Compound	Space group	Method	G [GPa]	Young modulus [GPa]
TcPt4	I4/m	DFT-r2SCAN	100	267
CdSiP2	I-42d	r²SCAN+rVV10	42	109
NaLiSbAsO$_{6}$	R3	r²SCAN+rVV10	45	112
SmZrO$_{2}$N	Pmn2$_{1}$	DFT-r2SCAN	96	247
K$_{3}$TlTiO$_{2}$F$_{4}$	Cm	r²SCAN+rVV10	15	41
Ba$_{2}$Cu(AsO$_{4}$)$_{2}$	C2/m	r²SCAN+U	22	58
Zn$_{3}$WO$_{6}$	Pa$\bar{3}$	r²SCAN+rVV10	48	128
Ni$_{3}$Cd$_{2}$Al$_{2}$	I4/mmm	DFT-r2SCAN	47	126